According to DFT-r2SCAN, eta-Hf3N2 has a worst-axis ρ_0λ of 23.6 ×10⁻¹⁶ Ω m².
According to DFT-r2SCAN, LiIr intermetallic in P-6m2, No. 187 has a worst-axis ρ_0λ of 950 ×10⁻¹⁶ Ω m².
At the DFT-r2SCAN level, silver rhodium oxide (Ag2Rh3O8) in C2/m, No. 12 shows a worst-axis ρ_0λ of 50.3 ×10⁻¹⁶ Ω m² and a spin polarization of the current of -80 %.
At the DFT-r2SCAN level, Ti4NbFe intermetallic in C2/m, No. 12 shows a worst-axis ρ_0λ of 21.5 ×10⁻¹⁶ Ω m² and a spin polarization of the current of 20 %.
At the DFT-r2SCAN level, MgMn2S4 in I41/amd shows a worst-axis ρ_0λ of 62.5 ×10⁻¹⁶ Ω m².
According to DFT-r2SCAN, Cr2CoIr in I4/mmm has a worst-axis ρ_0λ of 21.0 ×10⁻¹⁶ Ω m².
According to DFT-r2SCAN, TiFePd2 intermetallic in P4/mmm, No. 123 has a worst-axis ρ_0λ of 14.7 ×10⁻¹⁶ Ω m² and a spin polarization of the current of -45 %.
According to r2SCAN+U, barium titanium oxide (Ba2Ti2O5) in P4/mmm, No. 123 has a worst-axis ρ_0λ of 488 ×10⁻¹⁶ Ω m².
At the DFT-r2SCAN level, Ba4Pt2Ga3 in C2/m shows a worst-axis ρ_0λ of 49.7 ×10⁻¹⁶ Ω m².
According to DFT-r2SCAN, Sc2Pt9Ag in P4/mmm has a worst-axis ρ_0λ of 13.6 ×10⁻¹⁶ Ω m².
According to DFT-r2SCAN, Mg4TiZn5 intermetallic in P4/mmm, No. 123 has a worst-axis ρ_0λ of 15.0 ×10⁻¹⁶ Ω m².
At the DFT-r2SCAN level, YPd5Al7 intermetallic in Imm2, No. 44 shows a worst-axis ρ_0λ of 34.8 ×10⁻¹⁶ Ω m².